Computed values

formula & symmetry & case & theory & remark & result \\
\hline
the gas-phase ion-pair formation e⁻ + SiF3(dmp) → SiF3⁻ + dmp⁺ (rearranged) + e⁻ & - & dmp: 3-dimethylaminopropyl & PBE0-D3(BJ)//ωB97X-D3(BJ) & not checked against measurements & thermochemical threshold energy at 0 K 6.97 eV \\
O interstitial in amorphous InGaZnO$_{4}$ & - & at a site where it rests at charge 0 as a peroxide ion, with O bonded to Ga at 1.99 Å, Zn at 2.06 Å, In at 2.30 Å, and O bonded to Zn at 1.99 Å, Zn at 2.20 Å, Fermi level at the conduction band minimum, against ½O2 & DD-PBE0 & a learned potential made the glass; not checked against measurements, and a related check on crystals missed; a single hole may be bound too weakly; one site in one model & formation energy (charge -1) -0.30 eV \\
wurtzite-structure AlN containing 25 at.% calcium and 25 at.% silicon relative to total cations & - & stress-free, one quasi-random Al24Ca12Si12N48 cell, single domain & DFT (LDA) & the same calculation in r2SCAN+rVV10 missed its lab check & piezoelectric constant d31 -3.9 pm/V; piezoelectric constant d15 -2.6 pm/V \\
fluorine segregated at the Ir(111)∥Ti(0001) coincidence interface & - & one solute atom per 1.02 nm², matched at 16:13 surface cells, rotated by 13.9°, Ti strained by 2.7% and 2.7% & RPBE & not checked against measurements; an idealized interface, with no sites tried inside the Ti; the interface's composition is only metastable; a lower structure may exist; a lower, rearranged form isn't counted & segregation energy from a substitutional site in bulk Ir (negative if bound) (most stable site) -5.15 eV \\
c-boron nitride & - & La$_{\mathrm{B}}$, neutral & PBEsol (partly with r2SCAN force constants) + T-matrix and Boltzmann transport & the same calculation in r2SCAN missed its lab check; from a small supercell, whose images affect the defect strongly & lattice thermal conductivity at 300 K (1e17 defects/cm³) 861 W/(m K); lattice thermal conductivity at 300 K (1e18 defects/cm³) 818 W/(m K); lattice thermal conductivity at 300 K (1e19 defects/cm³) 637 W/(m K); lattice thermal conductivity at 300 K (1e20 defects/cm³) 257 W/(m K); lattice thermal conductivity at 300 K (1e21 defects/cm³) 57.8 W/(m K) \\
non-crystalline In–Ga–Zn oxide with [In]:[Ga]:[Zn] = 4:2:3 & - & In atom (bonded to 5 O and 1 H; to 6 O without the defect; 1.97 Å from the defect) at an O vacancy holding one H (charge +1; as H on metal; the missing O was bonded to 2 In and 1 Ga; nearest metals Ga at 1.7 Å, In at 2.2 Å, In at 2.3 Å, Zn at 2.7 Å and Zn at 3.5 Å) & DFT (r2SCAN) & such values missed their lab check, which had only other elements; a learned potential made the glass & quadrupole coupling C_Q of ¹¹⁵In 158 MHz; field-gradient asymmetry η 0.57 \\
tungsten & Im$\bar{3}$m & substitutional Cu on the W site at the 1/2⟨111⟩ 71° mixed dislocation, Burgers vector 1/2⟨111⟩, line along ⟨111⟩, glide plane (110), one defect per 8.2 Å of line & r2SCAN on PBEsol geometries & this method missed its lab check & binding energy to the dislocation (positive if they attract) 1.35 eV \\
reaction Ti(CH3NCH2)(N(CH3)2)Cl2* → Ti(N(CH3)2)Cl2* + CH3NCH2* on Al-terminated γ-TiAl(110) & - & - & rev-vdW-DF2 & - & Ti-N distance in the transition state (breaking bond) 3.36 Å; magnitude of the transition state's imaginary frequency (rigid slab) 125 cm-1; net Bader charge on the adsorbate in the transition state -2.34 e; zero-point correction to the forward barrier -0.04 eV \\
Ag at the coincidence interface of Cu(111) with Si-terminated 3C-SiC(111) & - & one solute atom per 0.72 nm², matched at 13:9 surface cells, rotated by 13.9°, SiC strained by -1.4% and -1.4% & DFT (PBEsol) & the same calculation in r2SCAN missed its lab check; an idealized interface, with no sites tried inside the SiC; the conductor would break within itself first & Rice-Wang change in the work of separation per solute atom (negative if embrittling) (solute on the Cu fracture surface) -0.47 eV \\
YRu$_{2}$Si$_{2}$ & I4/mmm & - & r2SCAN + Boltzmann transport & this method missed its lab check & phonon-limited resistivity at 295 K (along a) 18.5 μΩ cm; phonon-limited resistivity at 295 K (along c) 11.0 μΩ cm; phonon-limited resistivity at 295 K (averaged over directions) 15.1 μΩ cm \\
elementary step cyclo[CH$_{2}$CH$_{2}$CH$_{2}$CH$_{2}$CH$_{2}$]* → cyclo[CH$_{2}$CH$_{2}$CH$_{2}$CH$_{2}$CH]* + H* on the Mo(111) surface & - & - & rev-vdW-DF2 & this method missed its lab check & activation barrier from the adsorbed reactant 0.33 eV; energy of the transition state relative to the gas-phase reactant -0.20 eV \\
non-crystalline In–Ga–Zn oxide with [In]:[Ga]:[Zn] = 1:3:2 & - & O atom (bonded to 2 Ga and 1 Zn; 2.84 Å from the defect) at an O vacancy holding one H (charge -1; as H on metal; the missing O was bonded to 3 Ga; nearest metals Ga at 1.6 Å, Ga at 1.8 Å, Ga at 2.1 Å, Ga at 3.4 Å and Ga at 3.6 Å) & HSE06 on r2SCAN geometries & such values missed their lab check; a learned potential made the glass; metals trap two of the electrons, and in HSE06 such forms are almost never as stable as charge +1 & quadrupole coupling C_Q of ¹⁷O 5.19 MHz \\
germanium & - & Be$_{\mathrm{Ge}}$, charge -2, no free-carrier scattering, 1e20 defects/cm³ & HSE06 (partly with r2SCAN force constants) + T-matrix and Boltzmann transport & the same calculation in r2SCAN missed its lab check on dopants that give free carriers; from a small supercell, whose images affect the defect strongly & lattice thermal conductivity at 300 K (free paths limited by boundaries to 20 nm) 7.50 W/(m K); lattice thermal conductivity at 300 K (free paths limited by boundaries to 100 nm) 15.6 W/(m K); lattice thermal conductivity at 300 K (free paths limited by boundaries to 1000 nm) 28.8 W/(m K) \\
gaseous tris(methylcyclopentadienyl)yttrium (Y(MeCp)3) & - & C atom (bonded to 3 H and C; one of 3 alike), isolated molecule & r2SCAN on r2SCAN+rVV10 geometries & - & Bader charge of C (ground state) 0.03 e; Bader charge of C (with the core hole, counting its charge) -1.11 e \\
Ti(CH$_{3}$C(CH$_{2}$)CH$_{3}$)F$_{3}$/Al$_{3}$Ti(110) (Al-terminated) & - & - & optB88-vdW//rev-vdW-DF2 & the same calculation in rev-vdW-DF2 missed its lab check & formation energy (against Ti(s), CH4(g), HF(g) and H2(g)) -3.76 eV \\
Zn_Co substitution at the Σ11 (113)[1$\bar{1}$0] STGB in CaF2-type CoSi$_{2}$ & - & 1.07 solute atoms per nm² & DFT (r2SCAN) & not checked against measurements & segregation energy from the same sort of site in bulk CoSi2 (negative if bound) (most stable site) -0.35 eV \\
alpha-quartz SiO2 & P3221 & interstitial Ir, net spin 2 μB at charge +1 and 1 μB at charge 0, in a metastable form at charge +1 & DD-r2SCAN & such values missed their lab check & vertical emission energy if radiative (electron capture at charge +1) 2.50 eV; vertical photoionization energy (electron release from charge 0) 6.57 eV; vertical emission energy if radiative (hole capture at charge 0) 4.01 eV; vertical photoionization energy (hole release from charge +1) 8.08 eV \\
clean (0001) surface of ruthenium & - & O atom (in C9H10O3Ru; bonded to C, and to Ru of the surface) of reacted tricarbonyl(2,3-dimethylbutadiene)ruthenium (split into C8H10O2Ru (on Ru) and CO (on Ru)), coverage 0.99 per nm² & RPBE ΔSCF on r2SCAN+rVV10 geometries & not checked against measurements; other products may be lower & core-level O 1s binding-energy shift (relative to O bonded to C in gaseous Ru(dmbd)(CO)3, after adding the adsorbate-free surface's work function) -3.48 eV \\
gas-phase bond fission of SO$_{3}$ yielding SO$_{2}$ + O & - & - & CCSD(T)//ωB97X-D3(BJ) & not checked against measurements & bond dissociation energy at 0 K 3.42 eV \\
yttrium–tantalum neutral-atom pair in isolation & - & lowest electronic state found, spin-unrestricted & scalar-relativistic r2SCAN & spin-contaminated, so the true ground state's may differ & net number of unpaired spins (1.4 Å apart) 0.00; net number of unpaired spins (1.5 Å apart) 0.00; net number of unpaired spins (1.6 Å apart) 0.00; net number of unpaired spins (1.8 Å apart) 0.00 \\
180° domain wall on (010) in polar orthorhombic (Pca21) ZrO$_{2}$ & - & with the tetragonal pattern reversed and the polar layers in register, which is locally Pbca, strained across the polar axis by +3% along a and 0% along b & r2SCAN+rVV10 & - & mean bond length of Zr (inside a domain) 2.177 Å; mean bond length of Zr (at the wall) 2.173 Å; mean bond length of Zr (at the moving wall's transition state) 2.215 Å \\
amorphous Ga$_{2}$O$_{3}$ & - & Ga atom (with a share of the trapped electrons; neighbours O at 1.90, 1.90 and 1.93 Å; nearest metal Ga at 2.60 Å; 1.36 Å from the defect) at an O vacancy (charge 0; the missing O was bonded to 3 Ga; nearest metals Ga at 1.4 Å, Ga at 1.6 Å, Ga at 2.1 Å, Ga at 3.0 Å and Ga at 3.4 Å) & HSE06 ΔSCF on r2SCAN geometries & not checked against measurements; a learned potential made the glass & core-level Ga 2p binding-energy shift (relative to its element's mean in the defect-free film) -0.37 eV \\
bare RuAl(110) & - & Si atom (in H4NSi3; bonded to H and N, and to 2 Ru and 2 Al of the surface) of reacted trisilylamine (split into H4NSi3 (on Al and Ru) and 5 × H (on Ru)), coverage 1.00 per nm² & RPBE ΔSCF on r2SCAN+rVV10 geometries & its lab check passed, but had no case like this; other products may be lower & core-level Si 2p3/2 binding energy (from the Fermi level, calibrated to one measured line) 99.50 eV \\
the gas-phase reaction TiHI3 → TiI2 + HI & - & - & transition-state theory on ωB97M-V//PBE0-D3(BJ) & not checked against measurements; the functionals disagree widely; spin-contaminated; the products need a change of spin & log10 of the high-pressure rate constant in s⁻¹ (200 °C) -3.2; log10 of the high-pressure rate constant in s⁻¹ (300 °C) -0.1; log10 of the high-pressure rate constant in s⁻¹ (400 °C) 2.1 \\